The reaction Ru(tmm)(CO)3 → RuC6H6O2* + CO* (Ru(tmm)(CO)3 = tricarbonyl(trimethylenemethane)ruthenium) at a full inhibitor layer of butanethiol (bound by BuSH → C4H9S* + ½ H2; 5.0 per nm²), less one molecule per cell, on Mo(110), with half a layer of O in threefold hollows (2×1) (1.82 nm² cell, gas at 10 Pa) was studied in transition-state theory on r2SCAN+rVV10 (remark: not checked against measurements; a higher saddle may lie on the way; an unconfirmed saddle; the reference layer relaxed to a lower form; with estimated vibrations), where its Arrhenius activation energy referenced to the adsorbed state at 250 °C equals 2.14 eV, its log₁₀ of the Arrhenius prefactor for the surface reaction starting from the adsorbed state, in s⁻¹, at 250 °C equals 12.5, its log10 of the surface reaction rate constant relative to the adsorbed state, k in s⁻¹, T = 250 °C equals -8.1, its log k$_b$ (base 10, backward reaction, s⁻¹) at 250 °C equals 2.3 and its log10 of the forward rate per site in s⁻¹ at 250 °C, ignoring the reverse reaction equals -18.0. Within transition-state theory on r2SCAN+rVV10, the reaction [C4H2S]H* + RuO4 → [C4H2S]ORuO2(OH)* at a full inhibitor layer of thiophene (bound by thiophene → C4H3S* + ½ H2; 4.7 per nm²) on bare Cu(111) slab (10 Pa gas pressure, 1.48 nm² cell) (remark: not checked against measurements; the adsorbed precursor is ionized, so this holds only at about one per cell; with estimated vibrations) is found to have a log₁₀ of the Arrhenius prefactor for the surface reaction starting from the adsorbed state, in s⁻¹, at 250 °C of 11.6 and a log10 of the surface reaction rate constant relative to the adsorbed state, k in s⁻¹, T = 250 °C of 5.3. Within optB88-vdW//r2SCAN+rVV10, the reaction Ru(tmm)(CO)3 → Ru(tmm)(CO)2* + CO* (Ru(tmm)(CO)3 = tricarbonyl(trimethylenemethane)ruthenium) at a full inhibitor layer of aniline (bound by aniline → C6H6N* + ½ H2; 3.5 per nm²) on (2×1)-O/W(110) with 1/2 ML of O at 3-fold sites (lateral cell area: 1.70 nm²) (remark: not checked against measurements; from a constrained structure, not a true saddle) is found to have an apparent barrier (transition state vs. separated reactants) of 3.26 eV, an activation barrier relative to the adsorbed state of 3.81 eV and a change in transition-state energy due to the inhibitor (inhibited − uninhibited, most favorable site on each) of 3.86 eV. The reaction Ru(EtCp)2 → C14H17Ru* + H* (by C-H scission; Ru(EtCp)2 = bis(ethylcyclopentadienyl)ruthenium) on bare Rh(111) slab (lateral cell area: 0.99 nm²) was studied in RPBE//r2SCAN+rVV10 (remark: r2SCAN+rVV10 missed its lab check on barriers; a higher saddle may lie on the way; crowded by its periodic images; its electronic state is in doubt; r2SCAN+rVV10's magnetism here may be an artefact), where its apparent barrier (transition state vs. separated reactants) equals 1.77 eV. Within transition-state theory on HSE06-D3(BJ)//r2SCAN+rVV10, ZrCl4 adsorbed on a full inhibitor layer of aniline (bound by aniline + OH* → C6H6N* + H2O; 4.2 per nm²) on amorphous HfO$_2$ surface with an OH density of 6.7 nm⁻² (lateral cell area: 1.19 nm²) (remark: not checked against measurements; one patch of a glass that a learned potential made; with estimated vibrations) is found to have an Arrhenius desorption activation energy of the intact molecule at 250 °C of 0.73 eV, a common logarithm of k$_{des}$ in s⁻¹ for the molecularly adsorbed species leaving intact at 150 °C of 10.1, a common logarithm of k$_{des}$ in s⁻¹ for the molecularly adsorbed species leaving intact at 250 °C of 11.8 and a common logarithm of k$_{des}$ in s⁻¹ for the molecularly adsorbed species leaving intact at 350 °C of 12.9. MoCl5 adsorbed on a full inhibitor layer of acetic acid (bound by AcOH + OH* → C2H3O2* + H2O; 3.9 per nm²) on amorphous Ta2O5 with 4.7 OH per nm² (1.27 nm² cell, gas at 10 Pa) was studied in transition-state theory on optB88-vdW//r2SCAN+rVV10 (remark: not checked against measurements; one patch of a glass that a learned potential made; the slab has a lower form; with estimated vibrations), where its log10(equilibrium coverage) of the molecularly adsorbed species at 400 °C, as a fraction of sites and with reactions neglected equals -2.9. The reaction Mo(CO)6 → Mo(CO)5* + CO* at a full inhibitor layer of benzotriazole (bound by benzotriazole → C6H4N3* + ½ H2; 5.0 per nm²), less one molecule per cell, on clean TiN(100) (10 Pa gas pressure, 1.78 nm² cell) was studied in transition-state theory on rev-vdW-DF2//r2SCAN+rVV10 (remark: not checked against measurements; a higher saddle may lie on the way; with estimated vibrations), where its Arrhenius activation energy referenced to the adsorbed state at 250 °C equals 3.76 eV, its log10 of the surface reaction rate constant relative to the adsorbed state, k in s⁻¹, T = 250 °C equals -25.7 and its log10 of the reaction probability at 250 °C equals -40.2. The reaction [C6H6N]* + HfCl4 → Cl* + [C6H6N]HfCl3 at a full inhibitor layer of aniline (bound by aniline → C6H6N* + H*; 2.7 per nm²), less one molecule per cell, on pristine amorphous Al$_2$O$_3$ (10 Pa gas pressure, 1.11 nm² cell) was studied in transition-state theory on ωB97M-V//r2SCAN+rVV10 (remark: not checked against measurements; from a constrained structure, not a true saddle; one patch of a glass that a learned potential made; the products lie above the transition state; with estimated vibrations), where its log10 of the surface reaction rate constant relative to the adsorbed state, k in s⁻¹, T = 250 °C equals -3.1. The reaction C7H18NSi* + H2 → SiMe3(NEt2) + H* at a full inhibitor layer of (diethylamino)trimethylsilane (bound by SiMe3(NEt2) → SiC7H18N* + ½ H2; 1.9 per nm²) on bare Ru(0001) slab (lateral cell area: 1.57 nm²) was studied in r2SCAN+rVV10 (remark: this method missed its lab check on layers' densities and losses), where its reaction energy from the separated reactants to the adsorbed products equals -0.44 eV. Within r2SCAN+rVV10, the reaction MoO2Cl2 → MoO2Cl* + Cl* at a full inhibitor layer of aniline (bound by aniline → C6H6N* + ½ H2; 3.9 per nm²) on bare cubic-phase TaN(100) with a distortion (lateral cell area: 1.54 nm²) (remark: not checked against measurements; a surface atom is drawn up, over an unknown barrier; from a constrained structure, not a true saddle; its electronic state is in doubt; the ideal slab's distortion is peculiar to this cell; the top may be a constrained point on the way into the layer) is found to have an apparent barrier (transition state vs. separated reactants) of -0.76 eV and a change in transition-state energy due to the inhibitor (inhibited − uninhibited, most favorable site on each) of 5.16 eV. Tricarbonyl(trimethylenemethane)ruthenium adsorbed on a full inhibitor layer of (dimethylamino)dimethyl(3,3,3-trifluoropropyl)silane (bound by SiMe2(C2H4CF3)(NMe2) + H* → SiC5H10F3* + C2H7N; 2.1 per nm²), less one molecule per cell, on amorphous SiO2 with 4.1 OH per nm² (1.45 nm² cell) was studied in r2SCAN+rVV10 (remark: not checked against measurements; one patch of a glass that a learned potential made; the slab has a lower form), where its energy of molecular adsorption, with negative values meaning bound equals -0.66 eV. The reaction Ge-H* + SiHCl3 → Ge-SiHCl2* + HCl on Ge(100)-(2×1), with one H on each dimer atom (1.28 nm² cell, gas at 10 Pa) was studied in transition-state theory on r2SCAN+rVV10 (remark: this method missed its lab check on sticking probabilities; with estimated vibrations), where its log₁₀ of the net reaction rate per surface site (s⁻¹) at 150 °C, side reactions ignored equals -16.7, its log₁₀ of the net reaction rate per surface site (s⁻¹) at 250 °C, side reactions ignored equals -13.4, its log₁₀ of the net reaction rate per surface site (s⁻¹) at 350 °C, side reactions ignored equals -11.1 and its log₁₀ of the net reaction rate per surface site (s⁻¹) at 450 °C, side reactions ignored equals -9.5.